monoclinic hafnia in #14, Sr substituting for Hf complexed with a Cu interstitial, charge 0, spin 1/2, about C1 symmetry, nucleus: Sr with 7 O at 2.27 to 2.48 Å, part of the defect, 3.04 Å from the atom with the most spin by PBEsol on HSE06 geometries → ⁸⁷Sr QCC (eQV_zz/h) 47.3 MHz, net unpaired spin inside the atomic Voronoi polyhedron -0.001 electrons